[r2SCAN+rVV10] SiH2Cl2 adsorbate on a (111) diamond face whose top carbon atoms each carry one hydrogen atom, coverage 1.14 per nm², intact: closest nonbonded contact between adsorbate Cl and surface H = 2.96 Å, largest-magnitude change in Si-Cl bond length on adsorption (signed) = 0.003 Å, largest-magnitude change in Si-H bond length on adsorption (signed) = 0.001 Å